First-principles data

At the r2SCAN level, a (010)-oriented surface of CdSc4Hf(AsO4)6 (Cm, monoclinic) shows a surface energy γ of 0.66 J m⁻².

At the r2SCAN level, a (100)-oriented surface of B2 IrGa shows a surface energy γ of 1.42 J m⁻².

At the r2SCAN level, the (101) surface of V48Ga15BC15N (P1) shows a surface energy γ of 2.24 J m⁻².

According to r2SCAN, the (10-17) surface of NaAgCl2 (R-3m) has a surface energy γ of 0.29 J m⁻².

At the r2SCAN level, a (102)-oriented surface of Be2OS (I-42d, tetragonal) shows a surface energy γ of 0.58 J m⁻².

At the r2SCAN level, a (211)-oriented surface of SrLaAlGeO6 (F-43m, cubic) (remark: may be polar) shows a surface energy γ of 2.42 J m⁻².

According to r²SCAN+rVV10, a (013)-oriented surface of Y2In12Sn10PTe23 (Imm2, orthorhombic) has a surface energy γ of 0.40 J m⁻².

According to r²SCAN+rVV10, a (210)-oriented surface of ordered Ga0.25Al0.75Sb (Pmn21, orthorhombic) has a surface energy γ of 0.65 J m⁻².